Simulation summary

## amorphous SiO2 with a surface OH density of 4.1 nm⁻², adsorbed product of the step O-SiMe2(NMe2)* + H2O → O-SiMe2(OH)* + HNMe2 (earlier: SiMe2(NMe2)2 binds at O-H and loses NMe2 as HNMe2), surface coverage 0.69 nm⁻²
r2SCAN on r2SCAN+rVV10 geometries results
remark: one small patch, and a learned potential made the glass; the surface is metastable, as it has a lower form; the product may have lower forms
shift of the vacuum level by the adsorbate (relative to the adsorbate-free surface): 0.03 eV

## clean monoclinic HfO2(-111) surface, intact adsorbed acetylacetone (enol), surface coverage 0.76 nm⁻²
r2SCAN on r2SCAN+rVV10 geometries results
remark: at best metastable, as a reacted form is lower
shift of the vacuum level by the adsorbate (relative to the adsorbate-free surface): -0.48 eV

## amorphous Al2O3 with a surface fluorine density of 7.2 nm⁻², intact adsorbed GaMe3, surface coverage 0.90 nm⁻²
r2SCAN on r2SCAN+rVV10 geometries results
remark: one small patch, and a learned potential made the glass; the surface is metastable, as it has a lower form; at best metastable, as a reacted form is lower; a bond of the surface opens
shift of the vacuum level by the adsorbate (relative to the adsorbate-free surface): -0.78 eV

## amorphous InGaZnO4 with a surface OH density of 6.9 nm⁻², intact adsorbed NH3, surface coverage 0.86 nm⁻²
r2SCAN on r2SCAN+rVV10 geometries results
remark: one small patch, and a learned potential made the glass; the surface is metastable, as it has a lower form
shift of the vacuum level by the adsorbate (relative to the adsorbate-free surface): -0.53 eV

## β-Si3N4(0001) with 6.0 NH2 and 6.0 NH per nm², adsorbed product of the step Hf-N-H* + SiH2I2 → Hf-N-SiH2I* + HI (earlier: HfCl4 binds at N-H and loses Cl as HCl, then NH3 replaces the grafted group's Cl with NH2, releasing HCl (three times)), coverage 0.67 per nm²
r2SCAN on r2SCAN+rVV10 geometries results
remark: the product may have lower forms
shift of the vacuum level by the adsorbate (relative to the adsorbate-free surface): 0.87 eV

## Si(111) with a full monolayer of H, one bound to each top Si atom, reacted MoO2Cl2 (split into Cl2MoO (on H and Si) and O (on Si)), surface coverage 0.87 nm⁻²
r2SCAN on r2SCAN+rVV10 geometries results
remark: other products may be lower
shift of the vacuum level by the adsorbate (relative to the adsorbate-free surface): 1.28 eV